formula & space group & case & functional & result \\
\hline
In$_4$GaAs$_5$ & Imm2 & - & PBE & lattice constant a 4.315 Å; lattice constant b 21.58 Å; lattice constant c 6.099 Å; density 5.285 g/cm³; mean distance to the nearest neighbour 2.605 Å; shortest distance between two atoms 2.501 Å \\
GaAl3P2Sb2 & P-4m2 & - & PBE & lattice constant a 4.150 Å; lattice constant c 11.65 Å \\
Sc$_3$AlN$_4$ & R-3m & - & r²SCAN & lattice constant a 3.117 Å; lattice constant c 30.41 Å \\
HfNb3C4 & R-3m & Mo substituting for Nb (site 2 of 2), 1 in 12 & PBEsol & lattice constant a 3.167 Å; lattice constant c 31.00 Å; mean distance from the doped site to its 6 nearest neighbours 2.220 Å; change in volume per atom -0.495 % \\